DFT results

formula & symmetry & functional & bulk modulus [GPa] \\
\hline
TaV$_2$O$_4$F$_2$ & P4$_2$/mnm, #136 & r²SCAN & 176 \\
zinc-blende RuC & - & r²SCAN & 275 \\